[LAK on r2SCAN geometries] amorphous InGaZnO₄ generated with a cooling rate of 270 K/ps, In atom (bonded to 5 O; 3.99 Å from the defect) at interstitial H (charge -1; as H on metal; nearest metals Ga at 1.6 Å, Zn at 2.3 Å, Zn at 2.5 Å, In at 3.1 Å and Ga at 3.1 Å) (remark: such values missed their lab check, which had only other elements; a learned potential made the glass; usually not the lowest form at this charge): C_Q(¹¹⁵In) = 311 MHz